DFT results

Task: estimate the LDA (VWN) result for the (001) surface of TiGeSi [C2/c] (10.9 Å film) (remark: doubtful: it includes the strain energy of another functional's geometry).
Answer: E_surf 2.08 J m⁻²